First-principles data

r2SCAN meta-GGA predicts that YTi2Ga2Sb (P4mm) (at 2 GPa) has a DOS near EF (about ±0.2 eV) of 0.609 states/eV per atom. LDA+SOC gives vanadium disulfide (P-3m1) a DOS near EF (about ±0.2 eV) of 0.679 states/eV per atom and a mean magnitude of the group velocity on the Fermi surface of 3.457 10⁵ m/s. DFT (PBE) predicts that ordered ZnSe0.5Te0.5 (P-6m2) has a DOS near EF (about ±0.2 eV) of 0.224 states/eV per atom and a mean magnitude of the group velocity on the Fermi surface of 5.109 10⁵ m/s. DFT (PBE) gives Ag3Sb (Pmm2) (+2% biaxial strain in the (100) plane, other dimensions held) a DOS near EF (about ±0.2 eV) of 0.323 states/eV per atom and an average in-plane stress (σxx + σyy)/2 (tensile > 0) of 2.966 GPa.